crystal, space group, functional, result
Ru₄La₃Si₁₂, "Cmce, No. 64", r²SCAN, lanthanum 5d density of states at the Fermi energy per eV per lanthanum atom 0.30; lanthanum 4f density of states at the Fermi energy per eV per lanthanum atom 0.060; ruthenium 4d density of states at the Fermi energy per eV per ruthenium atom 0.38; silicon 3p density of states at the Fermi energy per eV per silicon atom 0.12
NH4GdP4O12, C2/c, r²SCAN, elastic constant C11 94.4 GPa; elastic constant C12 5.0 GPa; elastic constant C13 12.8 GPa; elastic constant C22 66.9 GPa; elastic constant C23 27.3 GPa; elastic constant C33 96.7 GPa
Ta3RuRh2, Imma, r²SCAN, tantalum 5d density of states at the Fermi energy per eV per tantalum atom 0.98; ruthenium 4d density of states at the Fermi energy per eV per ruthenium atom 0.55; rhodium 4d density of states at the Fermi energy per eV per rhodium atom 0.50
Hf₂N₂Te, "P3̄m1, No. 164", r²SCAN, incompressibility 150 GPa
Ba2Sn6Bi, P-3m1, r²SCAN, imaginary part of the dielectric constant due to interband transitions at 0.5 eV 95; imaginary part of the dielectric constant due to interband transitions at 0.75 eV 63; imaginary part of the dielectric constant due to interband transitions at 1 eV 44; imaginary part of the dielectric constant due to interband transitions at 1.25 eV 35; imaginary part of the dielectric constant due to interband transitions at 1.5 eV 28; imaginary part of the dielectric constant due to interband transitions at 2 eV 20
K3BeZr6Cl15, C2/c, r2SCAN+rVV10, me* (DOS) 10 mₑ; conduction band effective density of states Nc at 300 K 8.1e+20 per cm³; energy difference between the first and second conduction bands 0.00 eV; valence-band hole effective mass 2.7 mₑ; mh* (DOS) 2.9 mₑ; effective density of states in the valence band at 300 K 1.2e+20 per cm³
GaHg₃Br, "C2, No. 5", r2SCAN+rVV10, Ga-site Vzz -8.22 ×10²¹ V/m²; asymmetry parameter η of the Ga EFG tensor 0.50; abs(CQ) for Ga 34.0 MHz; Ga NQR frequency ν_NQR (highest line) 17.7 MHz; Br-site Vzz 20.0 ×10²¹ V/m²; asymmetry parameter η of the Br EFG tensor 0.37
TlSbO2, C2/c, r2SCAN with spin–orbit coupling, magnitude of the valence-band spin splitting 0.00 meV; k-linear spin-splitting coefficient of the valence band 0.00 eV Å; conduction-band spin splitting 0.00 meV; conduction-band spin-splitting coefficient α 0.00 eV Å
GaV₃Ta₂, "R3̄m, No. 166", r²SCAN, worst-axis resistivity scaling figure of merit ρ0 × λ 11.7 ×10⁻¹⁶ Ω m²
ZnPt₂Mo, "P4/mmm, No. 123", r²SCAN, ⟨q_Bader⟩(Mo) 0.92 e; ⟨q_Bader⟩(Pt) -0.74 e; ⟨q_Bader⟩(Zn) 0.57 e
RhZnCuO₄, "Imma, No. 74", r2SCAN+U, number of electrons in occupied 3d states per Cu atom 9.2; DOS-weighted average of E − EF over occupied Cu 3d states -3.92 eV; number of electrons in occupied 3d states per Zn atom 9.9; DOS-weighted average of E − EF over occupied Zn 3d states -5.61 eV; number of electrons in occupied 4d states per Rh atom 7.0; DOS-weighted average of E − EF over occupied Rh 4d states -3.18 eV
Zn₉AuRu₂, "P4/mmm, No. 123", r²SCAN, "plasma energy 4.57 eV; vF,rms 5.76 ×10⁵ m/s; interconnect figure of merit ρλ 14.7 ×10⁻¹⁶ Ω m²; ωp,min 3.68 eV; maximum Drude plasma frequency 4.96 eV; product of bulk resistivity and mean free path (ρ0λ) along the optimal axis 12.7 ×10⁻¹⁶ Ω m²"